When an iron interstitial in alpha-Si<sub>3</sub>N<sub>4</sub> (at the allowed chemical potentials that minimize its formation energy) is calculated with r2SCAN with HSE06 band edges (remark: further charges may be stable), the formation energy with Fermi level in mid gap is 3.23 eV. When antisite silver on the zinc sublattice in kesterite Ag<sub>2</sub>ZnGeSe<sub>4</sub> (at the allowed chemical potentials that minimize its formation energy) is calculated with r2SCAN with HSE06 band edges (remark: further charges may be stable), the formation energy with Fermi level in mid gap is 0.29 eV.